gaseous Ga(CH3)3
functional: RPBE//r2SCAN+rVV10
remark: only r2SCAN+rVV10 has a lab check's verdict
ΔE_dim per dimer, negative when the dimer is bound: 0.30 eV